Computed values

tetragonal ZnSc$_2$GeN$_4$ (space group I$\bar{4}$), +2.4% biaxial strain in the (110) plane
functional: MACE-MPA-0 (machine-learned potential)
average volume per atom: 13.5 Å³ per atom

ordered In0.5Ga0.25Al0.25P0.75Sb0.25 (space group Cm, #8), +1% biaxial strain in the (001) plane
functional: HSE06
lowest zone-centre optic mode frequency (negative when imaginary): 64.14 cm-1

Cd3SeC3 (space group P-6m2)
functional: LDA
DOS within ~0.2 eV of E$_F$: 0.288 states/eV per atom

tetragonal SnZn$_2$Ti (space group P4/mmm)
functional: r2SCAN-L
theoretical bandgap: 0.00 eV

tetragonal InAu$_2$Cu (space group P4/mmm)
functional: r2SCAN+rVV10
average volume per atom: 16.8 Å³ per atom

hexagonal Ru$_2$Si (space group P$\bar{6}$2m), on the lattice of Co2Si
functional: revTPSS
DOS within ~0.2 eV of E$_F$: 0.546 states/eV per atom

orthorhombic PtTa (space group Pmma), +2% uniaxial strain along [001], other dimensions held
functional: MACE-MPA-0 (machine-learned potential)
remark: without LO-TO splitting
top zone-centre optical mode: 132 cm-1

cubic AgTi$_3$ (space group Pm$\bar{3}$n)
functional: PBEsol+DMFT
theoretical bandgap: 0.00 eV